Simulation summary

HSE06+D3(BJ) predicts that monoclinic C24H28N2O4 [C2/c] (under an applied pressure of 2 GPa) has a computed min. direct gap of 2.162 eV and a hole conductivity effective mass (directional harmonic mean) of 2.352 m₀.
r2SCAN+D3(BJ) gives PdO2F2 [P-1] (remark: doubtful) a hole conductivity effective mass (directional harmonic mean) of 3.619 m₀.
TM predicts that CsIBr6 [P-1] (started as P1) has a formation energy from the elements of -0.77 eV atom⁻¹.
r2SCAN predicts that tetragonal Mn4Co3Fe [P4/mmm] (remark: doubtful) has a density of states N(E) averaged over approximately EF ± 0.2 eV of 0.685 states/eV per atom, a spin polarisation in the vicinity of the Fermi level of 80.30 %, a VRH shear modulus G of 100.9 GPa, a Young's modulus E in the Hill approximation of 250.8 GPa, an elastic tensor component C11 of 257.7 GPa and an elastic tensor component C12 of 114.3 GPa.
PET-OMat-S (machine-learned potential) gives tetragonal ScZr4TiSn4 [P4/m] (remark: without LO-TO splitting) an ω_max(Γ) of 242 cm⁻¹.
GFN1-xTB (tight binding) predicts that rhombohedral NbSi3C4 [R3m] has a mean atomic volume of 11.9 A^3/atom.
LDA predicts that trigonal SrPbH2O2ClBr [P3m1] (+1.6% strain along [11-20], no Poisson relaxation) has a hole conductivity effective mass (directional harmonic mean) of 1.808 m₀, a ΔE vs. the undeformed cell of 0.996 meV per atom and a uniaxial stress (+ tensile, − compressive) of 1.082 GPa.
BEEF-vdW gives cubic Fr2NiF6 [Fm-3m] a hole conductivity effective mass (directional harmonic mean) of 3.856 m₀.
r2SCAN gives tetragonal Ni9InSn2 [P4/mmm] (remark: doubtful) a mean atomic volume of 12.6 A^3/atom.
HSE06 gives chalcopyrite-type CuPN2 ((001) in-plane biaxial strain of -1.2%) a strain along the (001) plane normal of 1.212 %.
HSE06 predicts that triclinic CaZrSiGeO7 [P1] ((001) in-plane biaxial strain of -1.6%) has a computed min. direct gap of 6.571 eV, a ΔE vs. the undeformed cell of 5.019 meV per atom and a half-trace of the in-plane stress tensor (compression negative) of -3.693 GPa.
PET-OMat-S (machine-learned potential) predicts that MnCu5 [Cmmm] (remark: without LO-TO splitting) has an ω_max(Γ) of 247 cm⁻¹.